With rev-vdW-DF2, we obtain for the band of the Si-O stretch of OH bonded to Si (mixed with the bend of OH bonded to Hf and Si; bend of OH bonded to Si; the higher in wavenumber of 2 such; one mode per cell) at the reacting site after the step Hf-O-H* + SiH3(NiPr2) → Hf-O-SiH3* + HNiPr2 (earlier: HfCl4 binds at O-H and loses Cl as HCl, then H2O replaces the grafted group's Cl with OH, releasing HCl (three times)) on hydroxylated (101) face of α-cristobalite SiO₂ with 4.9 OH nm⁻² present as single silanols (supercell cross-section 1.6 nm²) (remark: not checked against measurements; the product may have lower forms) an infrared intensity (per cell, field normal to the surface) of 5.2 km/mol.

Calculations on the band of the Ir-H stretch of IrH bonded to 9 Ir (one mode per cell) at the reacting site after the step Pt(MeCp)Me3 → C9H15Pt* + H* (Pt(MeCp)Me3 dissociates at a C-H bond of the ring's methyl) on bare Ir(111) (1.0 nm² cell) with r2SCAN+rVV10 (remark: not checked against measurements; the product may have lower forms) yield an infrared intensity (per cell, field normal to the surface) of 0.7 km/mol.

Calculations on the band of the bend of SiH bonded to three Si (2 modes per cell) at the reacting site before the step Si-H* + B2H6 → Si-B2H5* + H2 on Si(100)-(2×1), with one H on each dimer atom (1.2 nm² cell) with rev-vdW-DF2 (remark: not checked against measurements) yield an infrared intensity (per cell, field normal to the surface) of 0.2 km/mol.

With r2SCAN+rVV10, we obtain for the band of the antisymmetric Hf-O stretch of O bonded to two Hf (mixed with the antisymmetric Hf-O stretch of O bonded to three Hf; one mode per cell) at the reacting site after the step O-H* + O-Hf(OH)3* → (O)2Hf(OH)2* + H2O (earlier: HfCl4 binds at O-H and loses Cl as HCl, then H2O replaces the grafted group's Cl with OH, releasing HCl (three times)) on hydroxylated monoclinic HfO2(-111), with 2.3 terminal OH and 2.3 bridging OH per nm² (1.3 nm² cell) (remark: not checked against measurements; the product may have lower forms; less sure, as it couples to atoms that were held) an infrared intensity (per cell, field normal to the surface) of 0.1 km/mol.